{"formula": "hexagonal TiTa₂N₃", "sg": "P6̄2m, hexagonal", "xc": "GGA-PBEsol", "shear modulus [GPa]": 218, "Young's modulus [GPa]": 534}